- BaC2O2N2 (R-3c), gap: HSE06, wavelength: 589, thickness: 500: r²SCAN+rVV10 with independent particles and HSE06's gap, at 589 nm refractive index n at 589 nm (below the direct band gap) 1.82, optical birefringence at λ = 589 nm (provided ħω is below the direct bandgap) 0.313
- K2TiO3 (Cmcm), gap: HSE06, wavelength: 589, thickness: 500: r²SCAN with independent particles and HSE06's gap, at 589 nm refractive index n at 589 nm (below the direct band gap) 1.81, optical birefringence at λ = 589 nm (provided ħω is below the direct bandgap) 0.071
- TlBC4N4 (I41/a), gap: G0W0, wavelength: 589, thickness: 500: r²SCAN+rVV10 with independent particles and G0W0's gap, at 589 nm refractive index n at 589 nm (below the direct band gap) 1.66, optical birefringence at λ = 589 nm (provided ħω is below the direct bandgap) 0.021
- Ti4SnO10 (P-1), gap: HSE06, wavelength: 589, thickness: 500: r²SCAN+rVV10 with independent particles and HSE06's gap, at 589 nm refractive index n at 589 nm (below the direct band gap) 2.42, optical birefringence at λ = 589 nm (provided ħω is below the direct bandgap) 0.196
- orthorhombic perovskite CaTiO3, gap: G0W0, wavelength: 589, thickness: 500: r²SCAN with independent particles and G0W0's gap, at 589 nm refractive index n at 589 nm (below the direct band gap) 2.27, optical birefringence at λ = 589 nm (provided ħω is below the direct bandgap) 0.005
- Cd2ZnS3 (Imm2), gap: HSE06, wavelength: 589, thickness: 500: r²SCAN with independent particles and HSE06's gap, at 589 nm refractive index n at 589 nm (below the direct band gap) 2.45, optical birefringence at λ = 589 nm (provided ħω is below the direct bandgap) 0.014
- spinel Ni2GeO4, gap: HSE06, wavelength: 589, thickness: 500: r²SCAN with independent particles and HSE06's gap, at 589 nm refractive index n at 589 nm (below the direct band gap) 2.09, optical birefringence at λ = 589 nm (provided ħω is below the direct bandgap) 0.016
- ordered Ca3Fe2Zr1.75Ti0.25SiO12 (P-1), gap: own, wavelength: 589, thickness: 500: r²SCAN+U with independent particles and r²SCAN+U's gap, at 589 nm refractive index n at 589 nm (below the direct band gap) 2.09, optical birefringence at λ = 589 nm (provided ħω is below the direct bandgap) 0.023
- BiO(CH4N2)(CH4PO3N2)(CH5PO3N2)2(OH)2 (P1), gap: HSE06, wavelength: 589, thickness: 500: r²SCAN with independent particles and HSE06's gap, at 589 nm refractive index n at 589 nm (below the direct band gap) 1.73, optical birefringence at λ = 589 nm (provided ħω is below the direct bandgap) 0.238
- Ba2CdTe3 (Pnma), gap: HSE06, wavelength: 589, thickness: 500: r²SCAN+rVV10 with independent particles and HSE06's gap, at 589 nm refractive index n at 589 nm (below the direct band gap) 2.83, optical birefringence at λ = 589 nm (provided ħω is below the direct bandgap) 0.009
- ordered Ca4Hg0.5Zn0.5Fe3Si8O24 (C2), gap: HSE06, wavelength: 589, thickness: 500: r²SCAN+U with independent particles and HSE06's gap, at 589 nm refractive index n at 589 nm (below the direct band gap) 1.77, optical birefringence at λ = 589 nm (provided ħω is below the direct bandgap) 0.030
- Rb3CuO2 (P21/c), gap: HSE06, wavelength: 589, thickness: 500: r²SCAN with independent particles and HSE06's gap, at 589 nm refractive index n at 589 nm (below the direct band gap) 1.82, optical birefringence at λ = 589 nm (provided ħω is below the direct bandgap) 0.024
- Ag2SeO4 (Fddd), gap: HSE06, wavelength: 589, thickness: 500: r²SCAN with independent particles and HSE06's gap, at 589 nm refractive index n at 589 nm (below the direct band gap) 1.99, optical birefringence at λ = 589 nm (provided ħω is below the direct bandgap) 0.025
- MgMnTe2 (P-4m2), gap: HSE06, wavelength: 589, thickness: 500: r²SCAN+rVV10 with independent particles and HSE06's gap, at 589 nm refractive index n at 589 nm (below the direct band gap) 2.54, optical birefringence at λ = 589 nm (provided ħω is below the direct bandgap) 0.044
- K2CaH4 (I4/mmm), gap: HSE06, wavelength: 589, thickness: 500: r²SCAN with independent particles and HSE06's gap, at 589 nm refractive index n at 589 nm (below the direct band gap) 1.66, optical birefringence at λ = 589 nm (provided ħω is below the direct bandgap) 0.016
- Li2CaO2 (P-3m1), gap: HSE06, wavelength: 589, thickness: 500: r²SCAN with independent particles and HSE06's gap, at 589 nm refractive index n at 589 nm (below the direct band gap) 1.76, optical birefringence at λ = 589 nm (provided ħω is below the direct bandgap) 0.004
- BaLa2ZnO5 (I4/mcm), gap: HSE06, wavelength: 589, thickness: 500: r²SCAN with independent particles and HSE06's gap, at 589 nm refractive index n at 589 nm (below the direct band gap) 2.07, optical birefringence at λ = 589 nm (provided ħω is below the direct bandgap) 0.018